Computed values

formula	case	theory	remark	initial-state indium 1s core-electron binding energy minus its mean value in the film without defects [eV]	ΔEB(In 1s, initial state) with respect to the same site in the defect-free cell [eV]
amorphous In-Zn mixed oxide with a molar In-to-Zn ratio of 2:1	In atom (bonded to 5 O; 3.01 Å from the defect) at interstitial H (charge -1; as a hydroxyl; nearest metals Zn at 2.5 Å, Zn at 2.7 Å, In at 2.7 Å, In at 3.0 Å and In at 3.0 Å)	r²SCAN	not checked against measurements; a learned potential made the glass; the structure isn't a minimum in HSE06; it may ionize in a larger cell; metals trap two of the electrons, and in HSE06 such forms are almost never as stable as charge +1; includes a lasting rearrangement of the glass; without the cell's charged background, about 0.2 eV higher per unit of positive charge; with the core hole its sign may differ	0.15	0.45